Simulation summary

According to r²SCAN+U, bismuth cobaltate (BiCoO₃) in No. 62 has a modulus of rigidity (G) of 69 GPa and a Young modulus of 181 GPa.
According to r2SCAN, NaCuTiS3 in Pnma has a modulus of rigidity (G) of 23 GPa and a Young modulus of 60 GPa.